formula & space group & system & method & result \\
\hline
TaMoN2 & P-3m1 & - & GGA-PBEsol & formation energy per atom -0.89 eV/atom \\
Ga$_3$In$_5$Se$_7$S & P1 & substitutional Si on the Ga site (Si$_{\mathrm{Ga}}$) (site 2 of 3), 1/6 substitution & r2SCAN+D3(BJ) & lattice constant a 3.942 angstrom; cell length b 6.726 angstrom; c-axis lattice parameter 16.92 angstrom; ⟨d⟩ from the doped site to its 4 NNs 2.440 angstrom; lattice volume change on a per-atom basis 0.050 % \\